4H-SiC, La replacing Si, lattice site of multiplicity 2 and Wyckoff letter a, bonded to 4 C, bond lengths averaging 1.88 Å by DD-RSH-CAM → distance from the La atom to its nearest neighbour, C (charge -1) 2.31 Å, displacement of the La atom from the lattice site (charge -1) 0.02 Å